{"compound": "pristine AlN (10-10) facet", "system": "surface N atom (bonded to 3 Al, and to Si of the adsorbate; 0.2 Å above the adsorbate-free surface's top heavy atom) beside reacted SiCl4 (split into Cl3Si (on Al and N) and Cl (on Al)), surface coverage 1.08 nm⁻²", "method": "r2SCAN+rVV10", "remark": "other products may be lower", "minimum bond distance r_min(N–Al) [angstrom]": 1.99, "longest N–Al bond [angstrom]": 2.00, "bond length between surface N and adsorbate Si [angstrom]": 1.71}
{"compound": "gas-phase dissociation AlH(OiPr) → Al(OiPr) + H", "method": "B2GP-PLYP-D3(BJ)//ωB97X-D3(BJ)", "remark": "not checked against measurements", "BDE(0 K) [eV]": 1.41}
{"compound": "reaction Mo((CH3)3CN)2(N(CH3)2)2(g) → Mo(s) + 2 CH3C(CH2)CH3(g) + 2 CH3NCH2(g) + 2 H2(g) + N2(g)", "method": "ωB97M-V with measured sublimation enthalpies", "remark": "this method missed its lab check", "enthalpy of reaction at 298 K [eV]": 1.66}
{"compound": "bixbyite In2O3", "space_group": "Ia-3", "system": "Zn on In's site, charge 0, spin 1/2, on the In site with 6 O at a mean 2.19 Å, about C2 symmetry, nucleus: O with 1 Zn at 2.10 Å and 3 In at 2.22 to 2.42 Å, with the most spin, mean of 2 alike", "method": "r2SCAN on HSE06 geometries", "remark": "a lower, rearranged state exists; in a test radical the isotropic part was over 25% off the all-electron value", "isotropic part of the ¹⁷O hyperfine tensor [MHz]": -67.6, "¹⁷O dipolar hyperfine coupling T (A∥ = a_iso + 2T) [MHz]": -60.6}
{"compound": "(10-14) facet of MnCl2", "system": "reaction Mn* + Cl* + Hacac(g) → Mn(acac)* + HCl(g) at a top Mn atom (originally bonded to 5 Cl), surface area of 1.58 nm² per cell", "method": "RPBE//r2SCAN+rVV10", "remark": "not checked against measurements", "energy change on ligand uptake [eV]": 0.74}
{"compound": "shorted metal-ferroelectric-metal structure of Pca2_1 Hf0.5Zr0.5O2(001) with Ti-terminated TiN(111) as top and bottom electrodes", "system": "8 cation planes thick, ordered alloy, rock-salt TiN strained to fit the film, abrupt single-domain model, polarization counted from cubic fluorite, with 1/2 F added for each outermost cation at its top interface, polarized toward the top interface, at the interface that the polarization points away from", "method": "r2SCAN+rVV10", "remark": "not checked against measurements", "interlayer spacing between the last cation layer of the film and the first electrode layer [angstrom]": 2.78, "buckling of the interfacial electrode plane [angstrom]": 0.17, "areal Bader charge density of the nearer half of the electrode [e/nm²]": 6.14, "average net Bader charge of the outermost O in the film [e]": -1.40, "maximum vertical offset Δz of the film's O from its outermost cations (positive toward the electrode) [angstrom]": 1.67}
{"compound": "diffusion of the Si self-interstitial along the coincidence interface of Si-terminated NiSi2(111) with Si-terminated 3C-SiC(111)", "system": "surface cell ratio 9:13, misorientation 13.9°, ε1 = 2.9% and ε2 = 2.9% in SiC", "method": "GGA-PBEsol", "remark": "the same calculation in r2SCAN missed its lab check; an idealized interface; a path might leave an antisite behind", "migration energy barrier in the [-101] direction [eV]": 1.69, "migration energy barrier in the [1-21] direction [eV]": 1.69}
{"compound": "4H-SiC", "space_group": "P63mc", "system": "Cl on C's site next to interstitial H, 4H polytype, charge 0, Cs symmetry, local vibrational mode: the highest of 3, mainly a stretch of Si-H", "method": "r²SCAN", "mode kinetic energy fraction on the defect H": 0.98, "angle between the c axis and the displacement of the defect H atom [°]": 0}
{"compound": "BN", "space_group": "F-43m", "system": "interstitial Ti", "method": "DD-RSH-CAM", "r_min(Ti–B), charge state q = -2 [angstrom]": 1.86}
{"compound": "Si(100)-(2×1), with one Cl on each dimer atom", "system": "reaction PCl3 → PCl2* + Cl* (opening one of the surface's Si-Si bonds), 1.18 nm² cell", "method": "HSE06-D3(BJ)//r2SCAN+rVV10 with a ωB97M-V cluster correction", "remark": "not checked against measurements", "adsorbed-product state energy with respect to the isolated reactants [eV]": 0.97}
{"compound": "zinc blende AlN with Be on 4.17% of the cation sites and O on 4.17% of the anion sites", "system": "stress-free, one quasi-random Al46Be2N46O2 cell", "method": "DFT-LDA", "remark": "not checked against measurements", "energy relative to the wurtzite phase [meV per formula unit]": 45.1}
{"compound": "amorphous InGaZnO_x (In/Ga/Zn molar ratio 5/1/3)", "system": "O atom (bonded to 4 In; 2.93 Å from the defect) at an O vacancy holding two H (charge 0; as two H on metals; the missing O was bonded to 3 In and 1 Zn; nearest metals In at 1.9 Å, In at 2.5 Å, In at 2.5 Å, Zn at 2.6 Å and In at 3.6 Å)", "method": "HSE06 on r2SCAN geometries", "remark": "such values missed their lab check; a learned potential made the glass", "¹⁷O C_Q [MHz]": -1.82}